r2SCAN+rVV10 gives a two-dimensional (2D) nanosheet of Mo₂SSe₃ (C2/m) (2-layer) an ionization potential (IP) of 5.07 eV. rev-vdW-DF2 predicts that a two-dimensional (2D) nanosheet of Sn₂SSe (Pmc2₁) (1L nanosheet) has an ionization potential (IP) of 4.63 eV. r²SCAN gives the (11-20) surface of MnZnS2 (P3m1) (5.8 Å film) (remark: not the ground state) an ionization potential (IP) of 5.42 eV. r²SCAN predicts that CoNi2Fe (P4/mmm) (remark: doubtful: it includes the strain energy of another functional's geometry) has a ΔEf of -0.11 eV per atom.